First-principles data

monoclinic potassium mercury fluoride K2HgF5 [C2/c] was studied in DFT-HSE06, where its maximum absolute site-projected moment within Hg spheres equals 0.36 μB and its maximum absolute site-projected moment within F spheres equals 0.17 μB.
Within DFT-HSE06, rhombohedral tantalum telluride TaTe2 [R3m] is found to have a maximum absolute site-projected moment within Ta spheres of 0.53 μB.
Within DFT-HSE06, triclinic lithium nickel iron oxide Li3Ni4FeO8 [P-1] is found to have a maximum absolute site-projected moment within Fe spheres of 4.01 μB, a maximum absolute site-projected moment within Ni spheres of 1.68 μB and a maximum absolute site-projected moment within O spheres of 0.21 μB.
tetragonal rubidium silver zinc fluoride Rb2AgZnF6 [I4/mmm] was studied in DFT-HSE06, where its maximum absolute site-projected moment within Ag spheres equals 0.61 μB.
monoclinic calcium aluminum titanium oxide Ca2AlTiO5 [Cc] was studied in DFT-HSE06, where its maximum absolute site-projected moment within Ti spheres equals 0.66 μB.
Within DFT-HSE06, monoclinic iron chloride Fe3Cl8 [C2/m] is found to have a maximum absolute site-projected moment within Fe spheres of 3.88 μB and a maximum absolute site-projected moment within Cl spheres of 0.19 μB.
monoclinic calcium manganese oxide Ca4Mn4O11 [P21] was studied in DFT-HSE06, where its maximum absolute site-projected moment within Mn spheres equals 3.13 μB.
Within DFT-HSE06, C18H32CuN2O16 [P-1] is found to have a maximum absolute site-projected moment within Cu spheres of 0.79 μB.
Within DFT-HSE06, monoclinic rhodium fluoride RhF4 [P21/c] is found to have a maximum absolute site-projected moment within Rh spheres of 0.51 μB and a maximum absolute site-projected moment within F spheres of 0.16 μB.
tetragonal strontium manganese hafnium oxide Sr2MnHfO6 [I4/m] was studied in DFT-HSE06, where its maximum absolute site-projected moment within Mn spheres equals 2.60 μB.
orthorhombic Ce4Cl4O3 [Pmm2] was studied in DFT-HSE06, where its maximum absolute site-projected moment within Ce spheres equals 0.95 μB.
MnPdBr6 [C2/m] was studied in DFT-HSE06, where its maximum absolute site-projected moment within Mn spheres equals 4.45 μB.